Computed values

PBEsol+SOC run on L21 YAu2In (remark: doubtful) finished: mean Fermi velocity = 8.113 10⁵ m/s
TPSS run on ordered In0.5Ga0.5 in Fd-3m (remark: doubtful) finished: mean Fermi velocity = 9.475 10⁵ m/s
DFT-PBEsol run on VRh2Pt in P4/mmm finished: mean Fermi velocity = 3.042 10⁵ m/s, shear modulus (Hill average) = 164.1 GPa, Young's modulus (Hill average) = 413.8 GPa, elastic constant C11 = 452.4 GPa, elastic constant C12 = 198.4 GPa, elastic constant C13 = 208.7 GPa
LAK run on TiPtNiZn in I-4m2, -1.5% uniaxial strain along [100] finished: mean Fermi velocity = 2.007 10⁵ m/s
DFT (r2SCAN) run on AgIn in Cmcm (remark: doubtful) finished: mean Fermi velocity = 10.85 10⁵ m/s
hybrid DFT (HSE06) run on Ba2IrCu in R3m, -0.75% biaxial strain in the (0001) plane (remark: doubtful) finished: mean Fermi velocity = 3.180 10⁵ m/s
DFT (r2SCAN) run on V2MoIr in Fm-3m (remark: doubtful) finished: mean Fermi velocity = 3.109 10⁵ m/s
DFT-PBEsol run on LaAlSn in P-6m2 (remark: doubtful) finished: mean Fermi velocity = 3.516 10⁵ m/s
SG4 run on Sr2AgMg in P4/mmm, on the lattice of Sr2AgZn (remark: doubtful) finished: mean Fermi velocity = 4.276 10⁵ m/s
GW (G0W0 from PBEsol) run on hcp Al, +1.6% uniaxial strain along [0001], other dimensions held finished: mean Fermi velocity = 14.74 10⁵ m/s
DFT (r2SCAN) run on SrYAg2 in P4/mmm, on the lattice of SrCaAg2 finished: mean Fermi velocity = 4.492 10⁵ m/s, Drude plasma energy (mean over directions) = 4.719 eV, Drude plasma energy (in the basal plane) = 4.852 eV, Drude plasma energy (along c) = 4.441 eV, resistivity times mean free path, ρλ (mean over directions) = 11.87 10⁻¹⁶ Ω m², resistivity times mean free path, ρλ (in the basal plane) = 11.39 10⁻¹⁶ Ω m²
hybrid DFT (HSE06) run on LaTiNi2 in Amm2, on the lattice of LaScNi2 finished: mean Fermi velocity = 3.746 10⁵ m/s
DFT-PBEsol run on AuIn in I41/amd (remark: doubtful) finished: mean Fermi velocity = 9.906 10⁵ m/s
DFT (r2SCAN) run on Zr3Te in Pm-3m, on the lattice of Ti3Te (remark: doubtful) finished: mean Fermi velocity = 4.397 10⁵ m/s
hybrid DFT (HSE06) run on MgPt2Al in P4/mmm (remark: doubtful) finished: mean Fermi velocity = 12.25 10⁵ m/s
DFT-PBEsol run on Sc2CuGa in P4/mmm (remark: doubtful) finished: mean Fermi velocity = 2.909 10⁵ m/s
DFT (r2SCAN) run on PtTe3 in P4/mmm (remark: doubtful) finished: mean Fermi velocity = 9.841 10⁵ m/s
r2SCAN-L run on Hf2MnIr in Fm-3m (remark: doubtful) finished: mean Fermi velocity = 3.645 10⁵ m/s
DFT-PBEsol run on kotulskite (PdTe), +2.4% uniaxial strain along [1-100] (remark: doubtful) finished: mean Fermi velocity = 5.802 10⁵ m/s
DFT-PBEsol run on TaCu2Al in P4/mmm, on the lattice of TaRh2Al (remark: doubtful) finished: mean Fermi velocity = 5.856 10⁵ m/s
DFT-PBEsol run on ordered Ta0.5Nb0.5Pd in P4/mmm (remark: doubtful) finished: mean Fermi velocity = 4.811 10⁵ m/s
hybrid DFT (HSE06) run on Ir2CdAl in P4/mmm, on the lattice of Ir2ZnAl (remark: doubtful) finished: mean Fermi velocity = 10.89 10⁵ m/s
hybrid DFT (HSE06) run on SrZrAu2 in P4/mmm, on the lattice of SrZrPd2 (remark: doubtful) finished: mean Fermi velocity = 4.488 10⁵ m/s
DFT (r2SCAN) run on HfAs in R3m (remark: doubtful) finished: mean Fermi velocity = 3.566 10⁵ m/s
SCAN run on TiNbAl2 in Fm-3m, on the lattice of TiNbRu2 finished: mean Fermi velocity = 4.124 10⁵ m/s
DFT-PBEsol run on GeSb in Fm-3m, on the lattice of AuSb (remark: doubtful) finished: mean Fermi velocity = 14.86 10⁵ m/s
DFT (LDA) run on LaY2Cu in P4mm (remark: doubtful) finished: mean Fermi velocity = 2.669 10⁵ m/s
DFT (LDA) run on LaCuAs2 in R-3m (remark: doubtful) finished: mean Fermi velocity = 5.075 10⁵ m/s
DFT (LDA) run on RbCoSe2 in I-4m2 (remark: doubtful) finished: mean Fermi velocity = 3.177 10⁵ m/s
hybrid DFT (HSE06) run on Cd3Cu in Pmm2, on the lattice of Ag3Cu (remark: doubtful) finished: mean Fermi velocity = 13.26 10⁵ m/s
hybrid DFT (HSE06) run on Pd2PtSn in P4/mmm, -4.5% biaxial strain in the (001) plane, other dimensions held finished: mean Fermi velocity = 2.983 10⁵ m/s, energy relative to the unstrained cell = 100.1 meV/atom, mean in-plane stress, positive in tension = -25.23 GPa
DFT-PBEsol run on HfNi3 in Pm-3m, on the lattice of HfIr3 finished: mean Fermi velocity = 1.580 10⁵ m/s, largest spin moment on one atom = 0.000 μB